Calculated properties

At the HSE12s level, NaInTe2 [P-4m2, No. 115] shows a computed minimum direct band gap of 1.474 eV.
According to vdW-DF-cx, RbK3Na2As2 [P3m1, No. 156] (under uniaxial strain of -1% in the [11-20] direction) has an energy difference ΔE with respect to the unstrained lattice of 0.303 meV per atom and a uniaxial normal stress (compression negative) of -0.292 GPa.